Simulation summary

MnFe2Ni3 (P2/m) by GGA-PBE => electronic DOS in a window of about ±0.2 eV centered on the Fermi energy 0.728 states/eV per atom, spin polarisation in the vicinity of the Fermi level -32.72 %, largest local spin magnetic moment μ_spin 3.269 μ_B
BaSrRuPbO6 (I-4) by GGA-PBE => net magnetization 0.24 μB/atom